Calculated properties

Ca2PbTe3 (space group P4/nmm, No. 129) | a photovoltaic cell's simulation (drift-diffusion, with HSE06's gap and AMSET on r2SCAN's bands) | PCE under a 638 nm laser: 20.1 % | FF under 638 nm laser irradiation: 74 % | short-circuit current per unit incident power under 638 nm laser illumination: 514 mA/W | Voc under 638 nm laser irradiation: 0.53 V
ordered CuIn0.5Ga0.25Al0.25S2 (space group P-4, No. 81), light: 638, lifetime: 1, gap: HSE06, bands: semilocal | a photovoltaic cell's simulation (drift-diffusion, with HSE06's gap and AMSET on r2SCAN's bands) | PCE under a 638 nm laser: 53.7 % | Voc under 638 nm laser irradiation: 1.37 V | short-circuit current per unit incident power under 638 nm laser illumination: 493 mA/W | FF under 638 nm laser irradiation: 79 %
Ba4As2Te (space group P-4, No. 81) | a photovoltaic cell's simulation (drift-diffusion, with HSE06's gap and AMSET on r2SCAN's bands) | PCE under a 638 nm laser: 43.5 % | FF under 638 nm laser irradiation: 79 % | short-circuit current per unit incident power under 638 nm laser illumination: 479 mA/W | Voc under 638 nm laser irradiation: 1.15 V